- cubic In3AlAs4 (No. 215), Cl_{As} defect, alloy with ordered site occupancies: r²SCAN+rVV10 with HSE06 band edges highest stable charge 2 e, lowest stable charge 0.00 e
- a Si dangling bond (backed by two Si and one O) near the interface of HfO2/SiO2 on Si(001), 0.5 Å into the Si from interface 4, the lower (001) face of Si against SiO2, total charge 0, reaction: Si-H + H′2 → Si-H′ + HH′: r²SCAN (remark: one path at one site in one model; the reactants have a lower arrangement; only H's modes are counted; the same calculation in HSE06 missed its lab check) zero-point correction to the forward barrier (with hydrogen) -0.054 eV, zero-point correction to the forward barrier (with deuterium) -0.038 eV, zero-point correction to the reverse barrier (with hydrogen) -0.028 eV, zero-point correction to the reverse barrier (with deuterium) -0.020 eV, zero-point correction to the reaction energy (with hydrogen) -0.025 eV, zero-point correction to the reaction energy (with deuterium) -0.018 eV
- gas-phase reaction SePh2 → SePh + Ph: PBE0-D3(BJ) (remark: not checked against measurements) bond dissociation enthalpy at 298 K 300.1 kJ/mol, reaction entropy at 298 K and 1 bar 177 J/(mol K)
- Cl-terminated Si(100)-(2×1) (one Cl per dimer atom), O atom (in C4H12HfO4; bonded to C and Hf, and to Si of the surface; one of 2 alike) of reacted Hf(OMe)4 (turned into C4H12Cl2HfO4 (with Cl2 from the slab, on Si)), coverage = 0.85/nm2: HSE06 ΔSCF on r²SCAN+rVV10 geometries (remark: not checked against measurements; other products may be lower) core-level O 1s binding-energy shift (relative to O bonded to C and Hf in gaseous Hf(OMe)4) 1.04 eV
- amorphous In-Ga oxide (In:Ga = 3:1), H atom (of a hydroxyl; nearest O at 0.978 and 1.88 Å; its O has Ga at 1.91 Å (which has 5 O), Ga at 1.95 Å (5 O)) at interstitial H (charge +1; as a hydroxyl; nearest metals Ga at 2.4 Å, In at 2.5 Å, Ga at 2.5 Å, In at 2.6 Å and In at 3.3 Å): HSE06 on r²SCAN geometries (remark: such values missed their lab check, which had only other elements; a learned potential made the glass) quadrupole coupling C_Q of ²H 0.246 MHz, field-gradient asymmetry η 0.09
- second intermediate in the aqueous cleavage of the Si-N bond of Si(NH2)2-NH in the ring Si(NH2)2NH(SiH2NH)2 (a cluster model of silicon nitride) by acid hydrolysis with H3O⁺, 3 further explicit waters, etchant at 1 mol/L, associative path; at this point: adduct: ωB97M-V/SMD//B3LYP-D4 Si-N Wiberg bond order (bond to the leaving group) 0.70, intrinsic atomic orbital charge on the central Si 1.73 e, intrinsic atomic orbital charge on the leaving N -1.18 e, Si-O Wiberg bond order (new bond) 0.70
- dried a-SiO2 slab with a free OH coverage of 1.4 nm⁻² and strained Si exposed at the surface, surface Si atom (bonded to 4 O, and to O of the adsorbate; 1.0 Å below the adsorbate-free surface's top heavy atom) beside intact adsorbed H2O, coverage = 0.69/nm2: r²SCAN+rVV10 (remark: one small patch, and a learned potential made the glass; the surface is metastable, as it has a lower form; at best metastable, as a reacted form is lower) shortest bond length Si-O 1.67 Å, longest bond length Si-O 1.79 Å, bond length Si-O (to the adsorbate) 1.81 Å
- gas-phase dissociative ionization e⁻ + Si(NMe2)(OEt) → Si(OEt)⁺ + NMe2 + 2 e⁻: ωB97M-V//ωB97X-D3(BJ) (remark: not checked against measurements) thermochemical threshold energy at 0 K 9.91 eV
- an S vacancy near the interface of amorphous HfO2 on monolayer WS2, 1.5 Å into the monolayer WS2 from interface 1, at a site bonded to 3 W: HISS (remark: one site in one model; the same calculation in HSE06 missed its lab check) effective correlation energy U (charge -1) 0.79 eV
- monoclinic BaCuN (No. 15), r2SCAN-relaxed structure, b < c < a: LAK (remark: its Fermi surface is small, so slight doping could change this greatly; it has a gap, or nearly one, in some functional, so may be no metal) product ρλ of resistivity and mean free path (constant mean free path, from the conductivity's mean over directions) 1930 ×10⁻¹⁶ Ω m²
- bare Mo(110) surface, surface Mo atom (bonded to 10 Mo, and to O and 2 N of the adsorbate; level with the adsorbate-free surface's top heavy atom) beside intact adsorbed N2O, coverage = 0.89/nm2: RPBE ΔSCF on r²SCAN+rVV10 geometries (remark: at best metastable, as a reacted form is lower) core-level Mo 3d5/2 binding energy (from the Fermi level, calibrated to one measured line) 228.16 eV, core-level Mo 3d5/2 binding-energy shift (relative to the substrate's own line) 0.27 eV
- H-precovered 4H-SiC(0001) surface with bilayer steps, bare only where the reaction needs open sites, reaction PH2* → PH* + H* (decomposition of an adsorbed fragment; the group's H moves to a surface C atom that is two bonds from its site) at two neighbouring atoms of a step's edge (C-PH2 and bare C), slab model with a 2.62 nm² lateral cell: RPBE//r²SCAN+rVV10 (remark: not checked against measurements) reaction energy -1.04 eV